AgZn4Sn intermetallic (F-43m) by r2SCAN → volume 16.9 Å^3/atom
Sc4Mn2In3C3 (C2/c) by r2SCAN → volume 16.6 Å^3/atom